DFT results

AlIn3As4 (#215) was studied in DD-r2SCANH with spin-orbit coupling, where its excess of the least direct gap over the band gap by DD-r2SCANH equals 0.00 eV. Within r2SCAN, Rh3Se8 (#148) is found to have a bulk modulus of 87 GPa. Within r2SCAN+rVV10, Mo2ZrO8 (#15) is found to have a magnetic moment of 0.00 μB per atom. Within DD-r2SCANH with spin-orbit coupling, GaZn2CuS4 (#82) is found to have a computed band gap of 2.80 eV. Ba2SiTe4 (P21/m) was studied in HSE06, where its electronic permittivity equals 6.06, its lowest optical vibration at Γ equals -18 cm⁻¹ and its highest vibration at Γ, with the longitudinal shift equals 381 cm⁻¹. Within r2SCAN+rVV10, the (101) alpha-BaSnP2O8 surface is found to have a surface energy of 0.89 J/m². Sc2OSe2 (#12) was studied in HSE06, where its computed band gap equals 1.97 eV. Ca2Si2AsP3 (#5) was studied in r2SCAN, where its density equals 2.84 g/cm³, its energy above competing phases equals 43 meV/atom and its cohesive energy equals 4.09 eV/atom. Gd3CuO6 (Amm2) was studied in r2SCAN+U, where its volume equals 14.4 Å³ per atom. Within r2SCAN, the (0001) MgBi2Te4 surface (#166) is found to have a surface energy of 0.04 J/m². Ga3Pd32Te9 (#146) was studied in r2SCAN, where its bulk modulus equals 142 GPa. HgMg2Te3 (#156) was studied in r2SCAN, where its formation energy equals -0.77 eV per atom. Within the Boltzmann equation for a metal (on r2SCAN's electron-phonon coupling, with PBEsol's spin-orbit correction), Sn2Ni2TiSc (#160) is found to have a mean free path of electrons at 300 K in r2SCAN, with any correction for spin-orbit coupling of 5.3 nm, a phonon-limited resistivity at 300 K of 50.38 μΩ cm, a resistivity at 300 K of a square wire 8 nm wide in r2SCAN, with any correction for spin-orbit coupling of 64.5 μΩ cm, a Drude lifetime of the electrons at 300 K in r2SCAN, with any correction for spin-orbit coupling of 14.9 fs, a ratio of the highest to the lowest resistivity by direction in r2SCAN, with any correction for spin-orbit coupling of 1.61 and a phonon-limited resistivity at 300 K along the best direction in r2SCAN, with any correction for spin-orbit coupling of 44.02 μΩ cm. Within r2SCAN+rVV10, CuLa3SiSe7 (#173) is found to have a lattice thermal conductivity along a at 300 K by the Boltzmann equation in r2SCAN of 1.73 W/(m K), a lattice thermal conductivity along b at 300 K by the Boltzmann equation in r2SCAN of 1.73 W/(m K), a lattice thermal conductivity along c at 300 K by the Boltzmann equation in r2SCAN of 2.18 W/(m K), a free path beyond which half of the heat is carried at 300 K by the Boltzmann equation in r2SCAN of 36.9 nm, a mean lattice thermal conductivity with one isotope of each element at 300 K by the Boltzmann equation in r2SCAN of 1.91 W/(m K) and a share of the heat-carrying phonons' scattering that is by four-phonon collisions at 300 K by the Boltzmann equation in r2SCAN of 4.8 %. Within r2SCAN, Y3GaS6 (Cmc21) is found to have a formation energy of -2.02 eV per atom. Within r2SCAN, In2PuSb (#123) is found to have a formation energy of -0.54 eV per atom.